Calculated properties

compound, space group, case, theory, remark, result, experimental value
Al6O, R-3m, same cell size and shape as Ga6O, DFT (r2SCAN), -, mean NN distance 2.081 Å; average distance from the Al site to its first coordination shell 2.492 Å, -
Cu8V, I4/mmm, -, WC, not the ground state, net magnetization 0.27 μ_B/atom, -
CrCaF6, R-3m, same cell size and shape as SrCrF6, mBEEF, -, net magnetization 0.25 μ_B/atom, -
Mo5Ti3, P4/mmm, "+2.4% (110) biaxial strain, out-of-plane dimension fixed", r²SCAN+SOC, -, "electronic density of states near the Fermi level (within about 0.2 eV) 1.138 states/eV per atom; strain energy 22.34 meV/atom; average in-plane normal stress (+ tensile, − compressive) 8.755 GPa", -
Pd2Mn, C2/m, -, optPBE-vdW, -, electronic density of states near the Fermi level (within about 0.2 eV) 0.469 states/eV per atom; maximum local spin moment 3.870 μB, "Pd2Mn (orthorhombic, Pnma): ordered moment = 4 μB (powder, for Mn, sample with 32 at% Mn, neutron diffraction)"
Al4GaAs4Sb, Imm2, "+1.5% (001) biaxial strain, out-of-plane dimension fixed", hybrid DFT (HSE06), -, calculated electronic band gap 1.58 eV, -
C4H4TlI3N2, P-1, uniaxial strain ε = -0.75% along [010], HSE06+D3(BJ), -, calculated electronic band gap 2.89 eV, -
Ni2MoSi2, I4/mmm, -, DFT (PBEsol), -, atomic volume 12.2 Å³/atom, -